amorphous ternary oxide containing gallium and zinc in a mole ratio of 1 to 5, Zn atom (bonded to 4 O; 3.40 Å from the defect) at interstitial H (charge -1; as a hydroxyl; nearest metals Zn at 2.5 Å, Zn at 2.5 Å, Zn at 3.3 Å, Zn at 3.4 Å and Zn at 3.6 Å) | LAK on r²SCAN geometries (remark: such values missed their lab check; a learned potential made the glass; it may ionize in a larger cell; metals trap two of the electrons, and in HSE06 such forms are almost never as stable as charge +1) | ⁶⁷Zn quadrupole coupling constant (C_Q) 27.1 MHz
amorphous ternary oxide containing gallium and zinc in a mole ratio of 2 to 1, Zn atom (bonded to 4 O at 1.92 to 2.09 Å), quenched structure 3, no defects | HSE06 on r²SCAN geometries (remark: such values missed their lab check; a learned potential made the glass) | ⁶⁷Zn quadrupole coupling constant (C_Q) -15.7 MHz
amorphous oxide with a metal composition of In:Ga:Zn = 1:1:2, Zn atom (bonded to 4 O; 2.76 Å from the defect) at an O vacancy (charge +2; the missing O was bonded to 2 In and 2 Zn; nearest metals Zn at 2.3 Å, In at 2.3 Å, In at 2.3 Å, Zn at 2.8 Å and Zn at 3.2 Å) | HSE06 on r²SCAN geometries (remark: such values missed their lab check; a learned potential made the glass) | ⁶⁷Zn quadrupole coupling constant (C_Q) 35.3 MHz
amorphous oxide with a metal composition of In:Ga:Zn = 1:3:6, Zn atom (bonded to 3 O; 2.38 Å from the defect) at interstitial H (charge -1; as a hydroxyl; nearest metals Zn at 2.4 Å, Ga at 2.4 Å, Zn at 2.5 Å, Zn at 2.6 Å and Ga at 2.6 Å) | LAK on r²SCAN geometries (remark: such values missed their lab check; a learned potential made the glass; metals trap two of the electrons, and in HSE06 such forms are almost never as stable as charge +1; includes a lasting rearrangement of the glass) | ⁶⁷Zn quadrupole coupling constant (C_Q) 16.9 MHz
amorphous In-Ga-Zn oxide (In:Ga:Zn = 2:1:3), Zn atom (bonded to 4 O; 2.81 Å from the defect) at interstitial H (charge +1; as a hydroxyl; nearest metals In at 2.4 Å, Zn at 2.4 Å, Zn at 2.5 Å, Zn at 2.6 Å and Zn at 2.7 Å) | HSE06 on r²SCAN geometries (remark: such values missed their lab check; a learned potential made the glass) | ⁶⁷Zn quadrupole coupling constant (C_Q) 23.4 MHz
amorphous ternary oxide containing gallium and zinc in a mole ratio of 1 to 1, Zn atom (bonded to 4 O at 1.95 to 2.03 Å), quenched structure 5, no defects | HSE06 on r²SCAN geometries (remark: such values missed their lab check; a learned potential made the glass) | ⁶⁷Zn quadrupole coupling constant (C_Q) 20.7 MHz
amorphous ternary oxide containing indium and zinc in a mole ratio of 1 to 5, Zn atom (bonded to 5 O; to 4 O without the defect; 3.80 Å from the defect) at interstitial H (charge -1; as H on metal; nearest metals Zn at 1.6 Å, Zn at 1.7 Å, Zn at 2.4 Å, Zn at 2.5 Å and In at 3.1 Å) | LAK on r²SCAN geometries (remark: such values missed their lab check; a learned potential made the glass; usually not the lowest form at this charge) | ⁶⁷Zn quadrupole coupling constant (C_Q) -21.5 MHz
amorphous ternary oxide containing gallium and zinc in a mole ratio of 1 to 2, Zn atom (bonded to 4 O; 3.36 Å from the defect) at an O vacancy (charge 0; the missing O was bonded to 1 Ga and 2 Zn; nearest metals Zn at 1.3 Å, Ga at 1.6 Å, Zn at 1.7 Å, Zn at 3.4 Å and Ga at 3.5 Å) | HSE06 on r²SCAN geometries (remark: such values missed their lab check; a learned potential made the glass) | ⁶⁷Zn quadrupole coupling constant (C_Q) 28.0 MHz
amorphous In-Ga-Zn oxide (In:Ga:Zn = 5:1:6), Zn atom (bonded to 5 O at 1.94 to 2.33 Å), defect-free, quenched sample 5 | HSE06 on r²SCAN geometries (remark: such values missed their lab check; a learned potential made the glass) | ⁶⁷Zn quadrupole coupling constant (C_Q) -23.7 MHz
amorphous oxide with a metal composition of In:Ga:Zn = 3:1:1, Zn atom (bonded to 4 O at 1.97 to 2.05 Å), quenched structure 5, no defects | r²SCAN (remark: such values missed their lab check; a learned potential made the glass) | ⁶⁷Zn quadrupole coupling constant (C_Q) 15.2 MHz | EFG asymmetry parameter η 0.20
amorphous oxide with a metal composition of In:Ga:Zn = 1:1:4, Zn atom (bonded to 4 O; 3.40 Å from the defect) at an O vacancy (charge +2; the missing O was bonded to 1 In and 2 Zn; nearest metals Zn at 1.9 Å, Zn at 2.2 Å, Zn at 2.6 Å, In at 3.0 Å and In at 3.4 Å) | r²SCAN (remark: such values missed their lab check; a learned potential made the glass; the sign means little, as η is near 1) | ⁶⁷Zn quadrupole coupling constant (C_Q) -15.9 MHz | EFG asymmetry parameter η 0.92
amorphous oxide with a metal composition of In:Ga:Zn = 5:1:3, Zn atom (bonded to 4 O; 3.48 Å from the defect) at an O vacancy holding one H (charge -1; as H on metal; the missing O was bonded to 4 In; nearest metals In at 1.8 Å, In at 1.9 Å, In at 2.1 Å, In at 2.8 Å and Ga at 3.7 Å) | r²SCAN (remark: such values missed their lab check; a learned potential made the glass; it may ionize in a larger cell; metals trap two of the electrons, and in HSE06 such forms are almost never as stable as charge +1; the sign means little, as η is near 1) | ⁶⁷Zn quadrupole coupling constant (C_Q) -23.1 MHz | EFG asymmetry parameter η 0.97
amorphous InGaZnO4 generated with a cooling rate of 270 K/ps, Zn atom (bonded to 4 O; 3.34 Å from the defect) at interstitial H (charge -1; as a hydroxyl; nearest metals In at 2.4 Å, In at 2.6 Å, Zn at 2.6 Å, Zn at 2.8 Å and Ga at 2.9 Å) | LAK on r²SCAN geometries (remark: such values missed their lab check; a learned potential made the glass; it may ionize in a larger cell; metals trap two of the electrons, and in HSE06 such forms are almost never as stable as charge +1; includes a lasting rearrangement of the glass) | ⁶⁷Zn quadrupole coupling constant (C_Q) -24.1 MHz
amorphous In-Zn oxide (In:Zn = 2:1), Zn atom (bonded to 4 O; 3.73 Å from the defect) at an O vacancy holding one H (charge -1; as H on metal; the missing O was bonded to 3 In; nearest metals In at 1.8 Å, In at 2.0 Å, In at 3.0 Å, In at 3.5 Å and Zn at 3.5 Å) | LAK on r²SCAN geometries (remark: such values missed their lab check; a learned potential made the glass; it may ionize in a larger cell; metals trap two of the electrons, and in HSE06 such forms are almost never as stable as charge +1; includes a lasting rearrangement of the glass; the sign means little, as η is near 1) | ⁶⁷Zn quadrupole coupling constant (C_Q) -15.5 MHz
amorphous ternary oxide containing indium and zinc in a mole ratio of 1 to 2, Zn atom (bonded to 4 O at 1.94 to 2.03 Å), quenched structure 6, no defects | HSE06 on r²SCAN geometries (remark: such values missed their lab check; a learned potential made the glass) | ⁶⁷Zn quadrupole coupling constant (C_Q) 16.2 MHz
amorphous In-Zn oxide (In:Zn = 1:3), Zn atom (with a share of the trapped electrons; neighbours O at 1.98, 1.98 and 2.00 Å; nearest metal In at 2.82 Å; 3.89 Å from the defect) at interstitial H (charge -1; as a hydroxyl; nearest metals Zn at 2.4 Å, Zn at 2.7 Å, Zn at 2.7 Å, In at 2.8 Å and In at 2.9 Å) | r²SCAN (remark: such values missed their lab check; a learned potential made the glass; it may ionize in a larger cell; metals trap two of the electrons, and in HSE06 such forms are almost never as stable as charge +1; includes a lasting rearrangement of the glass) | ⁶⁷Zn quadrupole coupling constant (C_Q) 20.3 MHz | EFG asymmetry parameter η 0.64
amorphous In-Ga-Zn oxide (In:Ga:Zn = 1:3:2), Zn atom (bonded to 4 O at 1.97 to 2.04 Å), defect-free, quenched sample 6 | HSE06 on r²SCAN geometries (remark: such values missed their lab check; a learned potential made the glass) | ⁶⁷Zn quadrupole coupling constant (C_Q) 28.0 MHz
amorphous oxide with a metal composition of In:Ga:Zn = 4:1:1, Zn atom (bonded to 4 O; 3.67 Å from the defect) at an O vacancy holding one H (charge -1; as H on metal; the missing O was bonded to 3 In; nearest metals In at 2.0 Å, In at 2.1 Å, In at 2.3 Å, In at 3.1 Å and In at 3.3 Å) | LAK on r²SCAN geometries (remark: such values missed their lab check; a learned potential made the glass; metals trap two of the electrons, and in HSE06 such forms are almost never as stable as charge +1; includes a lasting rearrangement of the glass) | ⁶⁷Zn quadrupole coupling constant (C_Q) 27.3 MHz
amorphous ternary oxide containing indium and zinc in a mole ratio of 1 to 1, Zn atom (neighbours O at 2.01, 2.01 and 2.04 Å; H at 1.68 Å; nearest metal Zn at 2.79 Å; 1.68 Å from the defect) at an O vacancy holding one H (charge +1; as H on metal; the missing O was bonded to 2 In and 2 Zn; nearest metals Zn at 1.9 Å, In at 2.1 Å, Zn at 2.6 Å, In at 3.0 Å and In at 3.6 Å) | HSE06 on r²SCAN geometries (remark: such values missed their lab check; a learned potential made the glass) | ⁶⁷Zn quadrupole coupling constant (C_Q) -12.1 MHz | EFG asymmetry parameter η 0.59
amorphous oxide with a metal composition of In:Ga:Zn = 2:3:1, Zn atom (bonded to 4 O at 1.89 to 2.02 Å) (the lower in coupling of 2 such), quenched structure 6, no defects | r²SCAN (remark: such values missed their lab check; a learned potential made the glass; the sign means little, as η is near 1) | ⁶⁷Zn quadrupole coupling constant (C_Q) 14.7 MHz | EFG asymmetry parameter η 0.93
amorphous In-Ga-Zn oxide (In:Ga:Zn = 1:4:1), Zn atom (bonded to 5 O at 1.96 to 2.49 Å), defect-free, quenched sample 3 | r²SCAN (remark: such values missed their lab check; a learned potential made the glass) | ⁶⁷Zn quadrupole coupling constant (C_Q) 17.9 MHz | EFG asymmetry parameter η 0.56
amorphous oxide with a metal composition of In:Ga:Zn = 3:2:1, Zn atom (neighbours O at 1.93, 1.96 and 1.99 Å; H at 1.63 Å; nearest metal In at 3.12 Å; 1.63 Å from the defect) at an O vacancy holding two H (charge +2; as one H on metal and a hydroxyl; the missing O was bonded to 1 In, 1 Ga and 1 Zn; nearest metals Zn at 1.9 Å, Ga at 1.9 Å, In at 2.3 Å, Ga at 3.3 Å and In at 3.7 Å) | HSE06 on r²SCAN geometries (remark: such values missed their lab check; a learned potential made the glass) | ⁶⁷Zn quadrupole coupling constant (C_Q) 15.6 MHz | EFG asymmetry parameter η 0.66